First-principles data

Formula & Symmetry & Case & Functional & Result \\
\hline
monoclinic Ag$_{3}$Al$_{4}$Ir$_{6}$Rh$_{3}$ & Cm, no. 8 & using the Ag$_{3}$Rh$_{3}$Co$_{6}$Al$_{4}$ cell parameters & HSE & density of states N(E) averaged over approximately E$_{F}$ ± 0.4 eV 0.517 states/eV per atom \\
ZrCu4Cd & F-43m & on the lattice of ZrCu4Zn & HSE & density of states N(E) averaged over approximately E$_{F}$ ± 0.2 eV 0.124 states/eV per atom; modulus of rigidity (Hill average) 75.53 GPa; Hill-averaged Young's modulus 195.4 GPa; C11 241.2 GPa; C12 116.3 GPa; C44 85.80 GPa \\